Computed values

formula, space group, case, functional, remark, result
gas-phase protolysis Ru(acac)2(CO)2 + HCl → Ru(acac)Cl(CO)2 + Hacac, -, "Hacac: acetylacetone (enol), acac: acetylacetonate", PW6B95-D3(BJ)//ωB97X-D3(BJ), the same calculation in ωB97M-V missed its lab check on transition metals' reaction enthalpies, reaction enthalpy at 298 K 57.3 kJ/mol
alpha-quartz SiO2, P3221, "F on O's site next to Sn on Si's site, net spin 1 μB at charge 0 and 0 μB at charge -1, in a metastable form at charge 0", DD-r2SCAN, it has rearranged away from the named sites; such values missed their lab check, "relaxation energy (charge 0, from the geometry of charge -1) 1.43 eV; relaxation energy (charge -1, from the geometry of charge 0) 1.67 eV"
m-HfO2, -, "yttrium replacing hafnium paired with tantalum replacing hafnium (Y_Hf–Ta_Hf), most stable configuration of each charge state", HSE06 hybrid DFT, not checked against measurements, change in formation energy at a hydrostatic volume change of -1.5% (charge 0) 58 meV; change in formation energy at a hydrostatic volume change of +1.5% (charge 0) -65 meV; change in formation energy at -2% biaxial strain in the (001) plane (charge 0) 88 meV; change in formation energy at +2% biaxial strain in the (001) plane (charge 0) -109 meV; change in formation energy at -1% strain under uniaxial stress along [100] (charge 0) 18 meV; change in formation energy at +1% strain under uniaxial stress along [100] (charge 0) -21 meV
extra hydrogen atom in an interstitial position near the boundary between Al2O3 (amorphous) and MoS2 (monolayer), -, "ML MoS2, d = 0.1 Å from interface 2, coordinated by 1 O for q = +1 and by 1 Al for q = -1", r2SCAN+rVV10, one site in one model; a metastable level in HSE06; includes a wider rearrangement of the stack; not converged with the cell's size; the same calculation in HSE06 missed its lab check, transition level above valence band of monolayer MoS2 (0/-1) 1.51 eV
reaction Ni(dmap)2* → Ni(CH3N(CH3)CH2C(CH3)O)(dmap)* + H* on Al/Ni-terminated NiAl(110) precovered with 1.2 dmap per nm², -, "1.64 nm² cell, dmap: 1-dimethylamino-2-propoxide", harmonic transition-state theory on rev-vdW-DF2, "this method missed its lab check on clean surfaces' barriers; the layer has a lower arrangement that the search missed; the search may have missed a lower arrangement of the layer; any barrier to entering the layer is left out; may be too fast, as any rise to the separated fragments isn't counted", "log10 of the reaction probability per collision from the gas (300 °C, if the layer doesn't block it) -1.8"
Cl diffusion along the coherent interface of Ir(111) with Ru(0001), -, "1:1 interface supercell, azimuthal rotation 0°, misfit strain of 0.5% and 0.5% taken up by Ru", DFT (PBEsol), the same calculation in r2SCAN missed its lab check; an idealized interface, activation energy including any defect formation (along [-101]) 3.96 eV; activation energy including any defect formation (along [1-21]) 3.96 eV
4H-SiC, P63mc, "Al on Si's site next to B on Si's site, 4H polytype, charge -1, spin 1/2, on the hexagonal site of Si and the quasi-cubic site of Si, about Cs symmetry, nucleus: Si with 4 C at 1.86 to 1.89 Å, 1.86 Å from the atom with the most spin", r2SCAN on HSE06 geometries, the isotropic part lacks core polarization, isotropic ²⁹Si hyperfine coupling a 26.3 MHz; axial ²⁹Si hyperfine coupling b (A∥ = a + 2b) 0.56 MHz
amorphous InGaZnO_x (In/Ga/Zn molar ratio 1/2/1), -, "Ga atom (neighbours O at 1.79, 1.85, 1.85 and 2.00 Å; nearest metal Ga at 2.84 Å; 3.05 Å from the defect) at an O vacancy (charge +2; the missing O was bonded to 1 In and 2 Ga; nearest metals Ga at 2.0 Å, In at 2.4 Å, Ga at 3.0 Å, Ga at 3.1 Å and Ga at 3.2 Å)", LAK on r2SCAN geometries, such values missed their lab check; a learned potential made the glass, quadrupole coupling C_Q of ⁷¹Ga 32.5 MHz; field-gradient asymmetry η 0.60
bare Ru(10-10), -, "ordered monolayer of the carboxylic acid C5H10O2 (R-COOH → RCOO* + ½ H2, R = butyl)", r2SCAN+rVV10 on rev-vdW-DF2 geometries, this kind of calculation missed its lab check, packing density with the lowest energy per molecule (out of 3.49 and 4.36) 4.36 molecules/nm²
HfSiO4, "I41/amd, tetragonal", "hafnium vacancy paired with phosphorus replacing silicon (V_Hf–P_Si), charge -1, atom: O with 1 O at 1.49 Å and 1 Si at 1.70 Å, 1.9 Å from the defect", r2SCAN meta-GGA, -, Bader charge of O (ground state) -0.78 e; change in the Bader charge of O (from the perfect crystal) 0.70 e
amorphous InGaZnO_x (In/Ga/Zn molar ratio 1/4/1), -, "O atom (neighbours Ga at 1.81 Å (which has 4 O), Ga at 1.82 Å (4 O), Zn at 2.03 Å (5 O)), no defects, quench #3, broadening = 1 eV, energy calibrated to expt. ZnO peak", LAK with a full core hole on r2SCAN geometries, such values missed their lab check; a learned potential made the glass, onset of the O K-edge absorption (where the cross-section reaches 0.25 Mb) 532.42 eV; centroid of the O K-edge absorption (over 528 to 548 eV) 538.86 eV; peak energy of the O K-edge absorption (1st of 3 peaks) 535.6 eV; peak energy of the O K-edge absorption (2nd of 3 peaks) 539.4 eV; peak energy of the O K-edge absorption (3rd of 3 peaks) 545.1 eV
layered hexagonal (flat-constrained) Al0.75Sc0.25N anion-doped with O on 6.25% of anion sites and charge-compensated by vacancies on 2.08% of cation sites, -, "ε_xx = ε_yy = -1% referred to the wurtzite phase's (0001) plane, one SQS realization, Al35Sc12N45O3", HSE06 on r2SCAN+rVV10 geometries, not checked against measurements, highest filled level relative to the wurtzite film's (aligned at the anions) 1.16 eV; lowest empty level relative to the wurtzite film's (aligned at the anions) -0.41 eV